| compound | space group | theory | states at the Fermi level per eV per atom of its element (Ba 5d) | states at the Fermi level per eV per atom of its element (P 3p) |
|---|---|---|---|---|
| Ba1 P15 | P-1 | r2SCAN+rVV10 | 0.53 | 0.21 |